DFT results

When the point defect Nb(Zn) in Zn₇MgSe₈ (F-43m) (ordered-alloy cell, site 4b, Se coordination number 4, mean interatomic distance to these Se atoms 2.47 Å) is calculated with DD-RSH-CAM, the nearest-neighbour Nb–Se distance, charge state 0 is 2.58 Å and the Nb displacement from the ideal lattice site, charge state 0 is 0.21 Å.
We ran DD-RSH-CAM on the point defect Nb(As) in monoclinic arsenic triselenide (P2₁/c) (occupying 4e with 3 Se neighbours at an average 2.43 Å) and found that its nearest-neighbour Nb–Se distance, charge state +2 is 2.34 Å, its Nb displacement from the ideal lattice site, charge state +2 is 0.65 Å, its nearest-neighbour Nb–Se distance, charge state +1 is 2.43 Å, its Nb displacement from the ideal lattice site, charge state +1 is 0.64 Å, its nearest-neighbour Nb–Se distance, charge state 0 is 2.49 Å and its Nb displacement from the ideal lattice site, charge state 0 is 0.50 Å.